compound  space group  functional  area-weighted surface energy of the Wulff shape (MLIP-relaxed slabs, no DFT relaxation) [J m-2]  surface area share of the dominant form in the equilibrium morphology (slabs relaxed by ML potential, not DFT) [%]  flatness of the equilibrium crystal shape from slabs relaxed with a machine-learning potential rather than DFT  elongation of the Wulff polyhedron based on surface slabs relaxed by a machine-learned force field instead of DFT  Wulff particle sphericity Ψ (surface slabs relaxed by a machine-learning force field, not DFT)
monoclinic Sc4SbTe4  C2/m, #12  a learned potential, on slabs that it relaxed and DFT didn't  0.56  53  1.213  1.06  0.85
monoclinic Bi2O6S  C2/c, #15  a learned potential, on slabs that it relaxed and DFT didn't  0.57  25  1.03  1.294  0.94